Simulation summary

We ran LAK ΔSCF on r²SCAN geometries on a Mo atom (bonded to 1 Si at 2.38 Å and 10 Mo at 2.58 to 3.12 Å; in the electrode's outer plane) in a stack of amorphous SiO2 between Mo(110) electrodes with 1.8 more O per nm² (remark: atoms' shifts narrowly missed their lab check; one small model of the interface; the stack has a lower, rebuilt form) and found that its Mo 3d5/2 core-level binding energy referenced to E_F and calibrated against one experimental peak is 227.75 eV and its Mo 3d BE shift vs. the electrode-interior average is -0.37 eV.
When a surface Mo atom (bonded to 10 Mo, and to O of the adsorbate; 0.1 Å above the adsorbate-free surface's top heavy atom; one of 2 alike) beside intact adsorbed MeCHO on clean Mo(110) surface (coverage 0.89 per nm²) is calculated with PBEsol ΔSCF on r²SCAN+rVV10 geometries, the Mo 3d5/2 core-level binding energy relative to E_F (calibrated against one experimental peak) is 227.85 eV and the ΔE_B(Mo 3d5/2) relative to the substrate line is -0.05 eV.
We ran PBEsol ΔSCF on r²SCAN+rVV10 geometries on a Mo atom (in MoO2; bonded to 2 O, and to 3 O of the surface) of the adsorbed product of the step MoO2Cl* → MoO2* + Cl* (earlier: MoO2Cl2 dissociates at its bond to Cl) on clean (10-10) surface of wurtzite ZnO (coverage 0.75 per nm²) (remark: its lab check passed, but had no case like this; its calibration, in a metal, may not carry over; the product may have lower forms; less sure, as electrons probably drifted into a level that the hole pulls down; functionals disagree widely; less sure for a transition metal in a compound) and found that its Mo 3d5/2 core ionization energy (relative to the vacuum level of the surface with no adsorbate, calibrated using one experimental peak) is 236.41 eV.
We ran PBEsol ΔSCF on r²SCAN+rVV10 geometries on a Mo atom (bonded to 6 F, and to O of the surface) of intact adsorbed MoF6 on amorphous Al2O3 bearing 7.2 OH groups per square nanometer (coverage 0.90 per nm²) (remark: its lab check passed, but had no case like this; one small patch, and a learned potential made the glass; the surface is metastable, as it has a lower form; includes a rearrangement of the slab; its calibration, in a metal, may not carry over; at best metastable, as a reacted form is lower; a bond of the surface opens; less sure, as electrons probably drifted into a level that the hole pulls down; functionals disagree widely; less sure for a transition metal in a compound) and found that its Mo 3d5/2 core ionization energy (relative to the vacuum level of the surface with no adsorbate, calibrated using one experimental peak) is 239.13 eV.
When a Mo atom (in ClMoO2; bonded to 2 O and Cl, and to O of the surface) of the adsorbed product of the step MoO2Cl2 → MoO2Cl* + Cl* on (111)-oriented bixbyite In2O3 with a bare surface (coverage 0.56 per nm²) is calculated with r²SCAN ΔSCF on r²SCAN+rVV10 geometries (remark: its lab check passed, but had no case like this; its calibration, in a metal, may not carry over; the product may have lower forms; less sure, as electrons probably drifted into a level that the hole pulls down; functionals disagree widely; less sure for a transition metal in a compound), the Mo 3d5/2 core ionization energy (relative to the vacuum level of the surface with no adsorbate, calibrated using one experimental peak) is 237.78 eV.
We ran HSE06 ΔSCF on r²SCAN+rVV10 geometries on a Mo atom (bonded to 2 O and 2 Cl) of intact adsorbed MoO2Cl2 on Si(100)-(2×1), with one F on each dimer atom (coverage 0.85 per nm²) (remark: its lab check passed, but had no case like this; its calibration, in a metal, may not carry over; a bond of the surface opens; less sure, as electrons probably drifted into a level that the hole pulls down; less sure for a transition metal in a compound) and found that its Mo 3d5/2 core ionization energy (relative to the vacuum level of the surface with no adsorbate, calibrated using one experimental peak) is 237.79 eV.
When a Mo atom (bonded to H and 5 Cl, and to Ti of the surface) of intact adsorbed MoCl5 on TiN(111), with a full layer of O in the places of the next N, and H on one O in three (coverage 1.08 per nm²) is calculated with r²SCAN ΔSCF on r²SCAN+rVV10 geometries (remark: its lab check passed, but had no case like this; an idealized termination; may be in another magnetic state; its calibration, in a metal, may not carry over; a bond of the surface opens; less sure for a transition metal in a compound), the Mo 3d5/2 core-level binding energy relative to E_F (calibrated against one experimental peak) is 228.22 eV.
We ran PBEsol ΔSCF on r²SCAN geometries on a Mo atom (bonded to 1 O at 2.01 Å and 10 Mo at 2.62 to 3.25 Å; in the electrode's outer plane) in a stack of amorphous Al2O3 between Mo(110) electrodes with 6.2 more O per nm² (remark: atoms' shifts narrowly missed their lab check; one small model of the interface; the stack has a lower, rebuilt form) and found that its Mo 3d5/2 core-level binding energy referenced to E_F and calibrated against one experimental peak is 228.21 eV, its Mo 3d BE shift vs. the electrode-interior average is 0.09 eV, its initial-state component of the molybdenum 3d chemical shift from the mean peak position inside the electrode is 0.14 eV and its final-state (screening) contribution to the Mo 3d binding-energy shift, referenced to the electrode-interior average is -0.05 eV.
We ran RPBE ΔSCF on r²SCAN+rVV10 geometries on a Mo atom (in Cl2Mo; bonded to 2 Cl, and to 4 Ru of the surface) of the adsorbed product of the step MoCl3* → MoCl2* + Cl* (earlier: MoCl5 dissociates at its bond to Cl, then the fragment gives Cl to the face) on clean Ru(0001) surface (coverage 0.99 per nm²) (remark: its lab check passed, but had no case like this; its calibration, in a metal, may not carry over; the product may have lower forms; less sure for a transition metal in a compound) and found that its Mo 3d5/2 core-level binding energy relative to E_F (calibrated against one experimental peak) is 228.03 eV.
When a Mo atom (bonded to 6 C) of intact adsorbed Mo(CO)6 on clean (110) surface of NiAl (coverage 1.08 per nm²) is calculated with r²SCAN ΔSCF on r²SCAN+rVV10 geometries (remark: its lab check passed, but had no case like this; its calibration, in a metal, may not carry over; at best metastable, as a reacted form is lower; less sure for a transition metal in a compound), the Mo 3d5/2 core-level binding energy relative to E_F (calibrated against one experimental peak) is 228.60 eV.